Calculated properties

| Formula | Case | Theory | Remark | Result |
|---|---|---|---|---|
| amorphous InGaZnO4 of low density (5.24 g/cm³) | O atom (of a hydroxyl; neighbours Ga at 1.86 Å (which has 4 O), Zn at 1.92 Å (4 O); H at 0.982 Å; 0.98 Å from the defect) at interstitial H (charge +1; as a hydroxyl; nearest metals Ga at 2.4 Å, Zn at 2.4 Å, In at 3.1 Å, Ga at 3.3 Å and Ga at 3.3 Å) | LAK with a full core hole on r²SCAN geometries | such values missed their lab check; a learned potential made the glass | O K-edge XANES onset shift (same atom, with defect minus without) 1.87 eV; O K-edge XAS spectral centroid relative to that of the same atom in the absence of the defect 1.07 eV |
| amorphous Ga<sub>2</sub>O<sub>3</sub> (a-Ga<sub>2</sub>O<sub>3</sub>) | O atom (neighbours Ga at 1.92 Å (which has 4 O), Ga at 2.00 Å (4 O), Ga at 2.01 Å (5 O), Ga at 2.34 Å (5 O); 2.07 Å from the defect) at an O vacancy (charge +2; the missing O was bonded to 3 Ga; nearest metals Ga at 1.7 Å, Ga at 2.1 Å, Ga at 2.8 Å, Ga at 3.1 Å and Ga at 3.6 Å) | LAK with a full core hole on r²SCAN geometries | such values missed their lab check; a learned potential made the glass; includes a lasting rearrangement of the glass | O K-edge XANES onset shift (same atom, with defect minus without) -0.42 eV; O K-edge XAS spectral centroid relative to that of the same atom in the absence of the defect -0.52 eV |
| amorphous phase of In-Ga-Zn-O with 1:4:1 cation stoichiometry | O atom (neighbours Ga at 1.88 Å (which has 4 O), Ga at 1.93 Å (4 O), In at 2.31 Å (6 O); 2.22 Å from the defect) at an O vacancy (charge +2; the missing O was bonded to 1 Ga and 2 Zn; nearest metals Ga at 2.2 Å, Zn at 2.4 Å, Zn at 2.6 Å, Ga at 3.2 Å and Ga at 3.5 Å) | LAK with a full core hole on r²SCAN geometries | such values missed their lab check; a learned potential made the glass; includes a lasting rearrangement of the glass | O K-edge XANES onset shift (same atom, with defect minus without) -0.47 eV; O K-edge XAS spectral centroid relative to that of the same atom in the absence of the defect 0.20 eV |
| amorphous phase of In-Ga-Zn-O with 1:3:2 cation stoichiometry | O atom (neighbours Ga at 1.83 Å (which has 4 O), Ga at 1.89 Å (4 O), Zn at 2.18 Å (5 O), In at 2.50 Å (6 O); 3.86 Å from the defect) at an O vacancy (charge +2; the missing O was bonded to 3 Ga; nearest metals Ga at 1.9 Å, Ga at 2.1 Å, Ga at 2.4 Å, Ga at 3.3 Å and Ga at 3.3 Å) | LAK with a full core hole on r²SCAN geometries | such values missed their lab check; a learned potential made the glass; includes a lasting rearrangement of the glass | O K-edge XANES onset shift (same atom, with defect minus without) -0.11 eV; O K-edge XAS spectral centroid relative to that of the same atom in the absence of the defect -0.46 eV |
| amorphous In-Ga oxide (In:Ga = 2:1) | O atom (neighbours In at 2.09 Å (which has 6 O), In at 2.19 Å (6 O), In at 2.20 Å (6 O), In at 2.30 Å (5 O); 2.88 Å from the defect) at an O vacancy (charge +2; the missing O was bonded to 4 In; nearest metals In at 1.8 Å, In at 2.3 Å, In at 2.5 Å, In at 2.8 Å and Ga at 3.5 Å) | r²SCAN with half a core hole | such values missed their lab check; a learned potential made the glass; includes a lasting rearrangement of the glass | O K-edge XANES onset shift (same atom, with defect minus without) -0.05 eV; O K-edge XAS spectral centroid relative to that of the same atom in the absence of the defect -0.15 eV |
| amorphous phase of In-Ga-Zn-O with 3:2:1 cation stoichiometry | O atom (of a hydroxyl; neighbours Ga at 1.99 Å (which has 5 O), In at 2.25 Å (6 O), In at 2.28 Å (6 O); H at 1.008 Å; 1.01 Å from the defect) at interstitial H (charge +1; as a hydroxyl; nearest metals In at 2.6 Å, In at 2.6 Å, Ga at 2.6 Å, Ga at 2.7 Å and In at 3.0 Å) | r²SCAN with a full core hole | such values missed their lab check; a learned potential made the glass | O K-edge XANES onset shift (same atom, with defect minus without) 1.92 eV; O K-edge XAS spectral centroid relative to that of the same atom in the absence of the defect 0.92 eV |
| amorphous oxide of In and Ga in the atomic ratio 1:5 | hydroxyl's O at interstitial H (charge +1) | r²SCAN with half a core hole | such values missed their lab check; a learned potential made the glass; some sites include a lasting rearrangement of the glass | change in onset energy of an atom's O K-edge absorption on introducing the defect, highest of 32 sites 3.29 eV; 1σ(ΔE<sub>onset</sub>) for O K-edge absorption over 32 sites 0.55 eV; O K-edge XAS onset shift versus the same atom in the defect-free cell, averaged over 14 sites with 2 Ga neighbours 2.01 eV; shift in the O K-edge absorption threshold from that of the same atom with no defect, average of the 5 sites with bonds to 2 indium and 1 gallium atoms 2.17 eV; shift in the O K-edge absorption threshold from that of the same atom with no defect, average of the 9 sites with bonds to 1 indium and 1 gallium atoms 1.44 eV; shift in the O K-edge absorption threshold from that of the same atom with no defect, average of the 4 sites with bonds to 1 indium and 2 gallium atoms 1.82 eV |
| amorphous In-Ga-Zn oxide (In:Ga:Zn = 4:2:3) | O atom (neighbours Zn at 1.91 Å (which has 4 O), Zn at 1.94 Å (4 O), In at 2.01 Å (5 O); 3.25 Å from the defect) at an O vacancy (charge +2; the missing O was bonded to 1 In, 1 Ga and 1 Zn; nearest metals Zn at 2.2 Å, In at 2.2 Å, Ga at 2.3 Å, Zn at 3.3 Å and In at 3.4 Å) | LAK with a full core hole on r²SCAN geometries | such values missed their lab check; a learned potential made the glass | O K-edge XANES onset shift (same atom, with defect minus without) -1.66 eV; O K-edge XAS spectral centroid relative to that of the same atom in the absence of the defect -0.04 eV |
| amorphous In-Zn oxide (In:Zn = 1:2) | O atom (of a hydroxyl; neighbours Zn at 2.03 Å (which has 5 O), Zn at 2.05 Å (4 O), In at 2.26 Å (6 O); H at 0.969 Å; 0.97 Å from the defect) at interstitial H (charge +1; as a hydroxyl; nearest metals Zn at 2.4 Å, Zn at 2.4 Å, Zn at 2.5 Å, Zn at 2.6 Å and In at 2.8 Å) | LAK with a full core hole on r²SCAN geometries | such values missed their lab check; a learned potential made the glass | O K-edge XANES onset shift (same atom, with defect minus without) 1.31 eV; O K-edge XAS spectral centroid relative to that of the same atom in the absence of the defect 0.82 eV |
| amorphous oxide of Ga and Zn in the atomic ratio 2:1 | O atom (neighbours Ga at 1.83 Å (which has 4 O), Ga at 1.93 Å (4 O), Ga at 2.11 Å (5 O); 1.51 Å from the defect) at an O vacancy (charge +2; the missing O was bonded to 3 Ga; nearest metals Ga at 1.9 Å, Ga at 1.9 Å, Ga at 2.1 Å, Ga at 3.2 Å and Zn at 3.5 Å) | r²SCAN with a full core hole | such values missed their lab check; a learned potential made the glass; includes a lasting rearrangement of the glass | O K-edge XANES onset shift (same atom, with defect minus without) 0.08 eV; O K-edge XAS spectral centroid relative to that of the same atom in the absence of the defect -0.96 eV |
| amorphous phase of In-Ga-Zn-O with 2:1:3 cation stoichiometry | O atom (of a hydroxyl; neighbours Zn at 2.06 Å (which has 4 O), In at 2.28 Å (5 O), In at 2.38 Å (5 O); H at 0.981 Å; 0.98 Å from the defect) at interstitial H (charge +1; as a hydroxyl; nearest metals Zn at 2.4 Å, In at 2.7 Å, In at 2.7 Å, Zn at 2.9 Å and Zn at 3.0 Å) | LAK with a full core hole on r²SCAN geometries | such values missed their lab check; a learned potential made the glass | O K-edge XANES onset shift (same atom, with defect minus without) 1.78 eV; O K-edge XAS spectral centroid relative to that of the same atom in the absence of the defect 0.63 eV |
| amorphous In-Ga oxide (In:Ga = 1:2) | O atom (of a hydroxyl; neighbours In at 2.16 Å (which has 6 O), In at 2.20 Å (5 O), Ga at 2.26 Å (6 O); H at 0.989 Å; 0.99 Å from the defect) at interstitial H (charge +1; as a hydroxyl; nearest metals Ga at 2.3 Å, In at 2.5 Å, In at 2.5 Å, Ga at 2.7 Å and Ga at 2.9 Å) | r²SCAN with a full core hole | such values missed their lab check; a learned potential made the glass | O K-edge XANES onset shift (same atom, with defect minus without) 1.46 eV; O K-edge XAS spectral centroid relative to that of the same atom in the absence of the defect 0.71 eV |
| amorphous Ga-Zn oxide (Ga:Zn = 1:2) | O atom (neighbours Ga at 1.88 Å (which has 5 O), Zn at 1.97 Å (4 O), Zn at 1.98 Å (3 O), Zn at 1.98 Å (3 O); 2.61 Å from the defect) at an O vacancy (charge 0; the missing O was bonded to 1 Ga and 2 Zn; nearest metals Ga at 1.5 Å, Zn at 1.5 Å, Zn at 2.1 Å, Ga at 3.2 Å and Zn at 3.4 Å) | LAK with a full core hole on r²SCAN geometries | such values missed their lab check; a learned potential made the glass | O K-edge XANES onset shift (same atom, with defect minus without) -0.67 eV; O K-edge XAS spectral centroid relative to that of the same atom in the absence of the defect 0.09 eV |
| amorphous phase of In-Ga-Zn-O with 2:3:1 cation stoichiometry | O atom (neighbours Ga at 1.89 Å (which has 4 O), Ga at 1.97 Å (4 O), In at 2.20 Å (5 O); 1.97 Å from the defect) at an O vacancy (charge +2; the missing O was bonded to 1 In and 2 Ga; nearest metals Ga at 2.0 Å, In at 2.0 Å, Ga at 3.0 Å, Ga at 3.1 Å and Ga at 3.5 Å) | r²SCAN with half a core hole | such values missed their lab check; a learned potential made the glass | O K-edge XANES onset shift (same atom, with defect minus without) -0.39 eV; O K-edge XAS spectral centroid relative to that of the same atom in the absence of the defect -0.27 eV |
| amorphous oxide of In and Zn in the atomic ratio 2:1 | O atom (neighbours In at 2.13 Å (which has 6 O), In at 2.13 Å (4 O), In at 2.17 Å (5 O), In at 2.39 Å (6 O); 2.36 Å from the defect) at an O vacancy (charge 0; the missing O was bonded to 3 In; nearest metals In at 1.6 Å, In at 2.0 Å, In at 2.1 Å, Zn at 3.6 Å and Zn at 3.6 Å) | r²SCAN with a full core hole | such values missed their lab check; a learned potential made the glass | O K-edge XANES onset shift (same atom, with defect minus without) -0.90 eV; O K-edge XAS spectral centroid relative to that of the same atom in the absence of the defect -0.30 eV |
| amorphous oxide of In and Zn in the atomic ratio 1:5 | O atom (of a hydroxyl; neighbours Zn at 1.98 Å (which has 4 O), Zn at 2.00 Å (4 O), Zn at 2.13 Å (4 O); H at 0.968 Å; 0.97 Å from the defect) at interstitial H (charge +1; as a hydroxyl; nearest metals Zn at 2.5 Å, Zn at 2.5 Å, Zn at 2.6 Å, Zn at 2.7 Å and Zn at 2.8 Å) | r²SCAN with half a core hole | such values missed their lab check; a learned potential made the glass; includes a lasting rearrangement of the glass | O K-edge XANES onset shift (same atom, with defect minus without) 1.84 eV; O K-edge XAS spectral centroid relative to that of the same atom in the absence of the defect 1.65 eV |
| amorphous Ga-Zn oxide (Ga:Zn = 5:1) | O atom (neighbours Ga at 1.77 Å (which has 4 O), Ga at 1.79 Å (4 O); 2.09 Å from the defect) at an O vacancy (charge +2; the missing O was bonded to 3 Ga; nearest metals Ga at 1.6 Å, Ga at 2.2 Å, Ga at 2.6 Å, Ga at 3.3 Å and Ga at 3.4 Å) | r²SCAN with a full core hole | such values missed their lab check; a learned potential made the glass; includes a lasting rearrangement of the glass | O K-edge XANES onset shift (same atom, with defect minus without) -1.40 eV; O K-edge XAS spectral centroid relative to that of the same atom in the absence of the defect -0.29 eV |
| amorphous In<sub>2</sub>O<sub>3</sub> (a-In<sub>2</sub>O<sub>3</sub>) | O atom (of a hydroxyl; neighbours In at 2.12 Å (which has 5 O), In at 2.19 Å (6 O); H at 0.988 Å; 0.99 Å from the defect) at interstitial H (charge +1; as a hydroxyl; nearest metals In at 2.5 Å, In at 2.6 Å, In at 2.7 Å, In at 2.8 Å and In at 3.0 Å) | r²SCAN with a full core hole | such values missed their lab check; a learned potential made the glass | O K-edge XANES onset shift (same atom, with defect minus without) 2.45 eV; O K-edge XAS spectral centroid relative to that of the same atom in the absence of the defect 1.03 eV |
| amorphous In-Ga-Zn oxide (In:Ga:Zn = 1:2:1) | O atom (of a hydroxyl; neighbours Ga at 1.95 Å (which has 5 O), Zn at 1.97 Å (4 O); H at 0.990 Å; 0.99 Å from the defect) at interstitial H (charge +1; as a hydroxyl; nearest metals Zn at 2.2 Å, Zn at 2.6 Å, Ga at 2.7 Å, Ga at 2.8 Å and In at 2.9 Å) | r²SCAN with a full core hole | such values missed their lab check; a learned potential made the glass | O K-edge XANES onset shift (same atom, with defect minus without) 1.23 eV; O K-edge XAS spectral centroid relative to that of the same atom in the absence of the defect 0.91 eV |